{"compound": "SrZnB2O5", "space_group": "C2", "system": "neutral B vacancy, supercell size: 27 atoms", "method": "DFT-HSE06", "remark": "doubtful", "calculated widest DOS gap near the Fermi level EF [eV]": 2.587}
{"compound": "InAl3As2Sb2", "space_group": "P3m1", "system": "(11-20) facet, thickness t = 4.2 Å", "method": "HSE03", "E_vac − E_CBM [eV]": 3.6}
{"compound": "Mg2Al3GaO8", "space_group": "R-3m", "method": "SevenNet-l3i5 (machine-learned potential)", "bulk modulus B [GPa]": 177}
{"compound": "LiLaGe2", "space_group": "Pnma", "system": "(001) facet, thickness t = 10.8 Å", "method": "DFT-r2SCAN", "surface formation energy [J m-2]": 1.0}
{"compound": "W5RuPt4", "space_group": "P4/mmm", "method": "PET-OMAD-S (machine-learned potential)", "bulk modulus B [GPa]": 305}
{"compound": "Pt2PdF9", "space_group": "P321", "system": "neutral F vacancy (next to 2 Pt), 36-atom cell, μi = μi(pure element)", "method": "SG4", "remark": "doubtful: it includes the strain energy of another functional's geometry", "E_form [eV]": 2.6}
{"compound": "Mg4AgGa5", "space_group": "P4/mmm", "system": "(110) surface, 8.4 Å film", "method": "DFT-r2SCAN", "surface formation energy [J m-2]": 0.7}
{"compound": "CuIn5", "space_group": "I4/mcm", "system": "Pt substituting for Cu, 1 in 4", "method": "DFT-HSE06", "remark": "doubtful: it includes the strain energy of another functional's geometry", "substitution energy E_sub [eV]": -1.8}